Computed values

We ran PBEsol on HSE06 geometries on Al on In's site next to Ga on In's site in bixbyite In2O3 (space group Ia-3) (charge +1, spin 1/2, on the In site with 6 O at a mean 2.18 Å and the In site with 6 O at a mean 2.19 Å, about C1 symmetry, nucleus: In with 6 O at 2.09 to 2.36 Å, 4.77 Å from the atom with the most spin) and found that its e²Qq/h of ¹¹⁵In is -202 MHz and its net spin within the atom's Voronoi cell is 0.002 electrons. We ran r2SCAN on the bound O–vacancy pair, with the vacancy on the B site, in hexagonal zirconium boride ZrB2 (space group P6/mmm, #191) (O at a site neighboring 1 B) (remark: rough, from a coarse k-mesh) and found that its defect relaxation volume is 5.2 Å3. We ran PBEsol on the band of the skeletal bend at N bonded to two C and Ge (mixed with the Ge-N stretch of N bonded to two C and Ge; skeletal bend at Ge bonded to three Ge and N; one mode per cell) at the reacting site after the step Hf(NMe2)4 → Hf(NMe2)3* + NMe2* on bare Ge(100), with buckled dimers (p(2×2)) (1.3 nm² cell) (remark: not checked against measurements; another conformer than in r2SCAN+rVV10; the product may have lower forms; rough, from few k-points) and found that its infrared intensity per cell, sum of the two in-plane polarizations is 23 km/mol. When a surface Ga atom (bonded to 3 N, and to C of the adsorbate; 0.2 Å above the adsorbate-free surface's top heavy atom) beside reacted Pt(MeCp)Me3 (split into C8H13Pt (on Ga and N) and CH3 (on Ga)) on bare (10-10) face of GaN (coverage 1.01 × 10¹⁴ cm⁻²) is calculated with r2SCAN ΔSCF on r2SCAN+rVV10 geometries (remark: its lab check passed, but had no case like this; its calibration, in a metal, may not carry over; other products may be lower), the Ga 2p3/2 core ionization energy (relative to the vacuum level of the surface with no adsorbate, calibrated using one experimental peak) is 1121.51 eV.